Simulation summary

Task: estimate the HISS result for a P vacancy with added F near the interface of Al2O3 on In-terminated InP(001) (2.0 Å into the InP from interface 1, the upper cation-terminated (001) face of InP against Al2O3) (remark: one site in one model; shallow levels aren't counted; includes a wider rearrangement of the stack; its depth differs with its charge).
Answer: stable charge state at the VBM of InP 2 e and q (E<sub>F</sub> at InP CBM) 0.00 e